DFT results

With PBEsol + Landauer transport, we obtain for Mg at the Σ5 [001] symmetric tilt grain boundary with (310) boundary plane in fcc Rh (replacing Rh, 4.38 solute atoms per nm²) (remark: the same calculation in r2SCAN missed its lab check on pure metals' clean boundaries; the solute changed the boundary's structure; may not be converged) a change in specific resistance relative to the clean grain boundary of 0.010 fΩ m², an area-specific resistance of 0.553 fΩ m², a mean electron reflectance of 56.5 % and a Landauer–Büttiker conductance per unit area of 1.022 ×10¹⁵ S/m².